DFT results

Compound	Case	Theory	Remark	ε(+6/+4) above EV of bixbyite In2O3 [eV]
C_O near the a-Al2O3/bixbyite In2O3(001) interface	6.2 Å into the bixbyite In2O3 from interface 1	HISS	one site in one model; a nearby site is lower; a lower state of another sort isn't counted; includes a wider rearrangement of the stack; an unsure charge correction; its depth differs with its charge; the same calculation in HSE06 missed its lab check	2.95